DFT results

crystal & space group & case & method & result \\
\hline
Nb20GdLaLi2O32 & P1 & - & r²SCAN & modulus of rigidity 61 GPa; modulus of elasticity in tension 159 GPa \\
PtCo & C2/m & (001)-oriented surface, slab: large & r²SCAN & E_ads(O) from r2SCAN 1.22 eV \\
UCaB4C4 & P4/mnc & - & r²SCAN & magnetization M 0.00 μB/atom \\
CdS2 & P-421m & - & r2SCAN+rVV10 & ρ_calc 4.54 g cm⁻³; formation energy with respect to competing phases 113 meV/atom; atomization energy per atom 2.91 eV/atom \\
Ba2Hf3O8 & C2/m & - & r²SCAN & magnetization M 0.00 μB/atom \\
AlGaMgO4 & P4122 & - & HSE06 & calculated electronic band gap 5.58 eV \\
chalcopyrite BeGeAs2 & - & H_i & r2SCAN+rVV10 & binding energy for single-H insertion -1.71 eV; volume occupied by a single inserted H atom 5.2 Å^3; change in the cell's net magnetic moment due to a single hydrogen interstitial 0.00 μ_B \\
Ba2Ge4MoSi3O18 & Pm & - & r²SCAN & cell volume per atom 13.8 Å³/atom \\
AlAu & C2/m & - & r²SCAN & magnetization M 0.00 μB/atom \\
SnTlK3O2F4 & Aea2 & - & r²SCAN & ε_elec from r2SCAN 2.72 \\
Tc2Mo2C3 & P63/mmc & (10-10)-oriented surface & PBEsol & work function 4.94 eV \\
Zr2Rb3I7 & P-1 & - & r2SCAN+rVV10 & cell volume per atom 39.8 Å³/atom \\